DFT results

compound, system, theory, remark, reacting Hf-Cl distance at the transition state [Å], reacting Hf-Ru distance at the transition state [Å], reacting Cl-Ru distance at the transition state [Å]
bare Ru(0001), "reaction HfCl4 → HfCl3* + Cl* at a full inhibitor layer of 1,3-dimethylimidazol-2-ylidene (bound by IMe → C5H7N2* + ½ H2; 3.8 per nm²), 1.57 nm² cell", r²SCAN+rVV10, an unconfirmed saddle, 3.48, 5.71, 2.38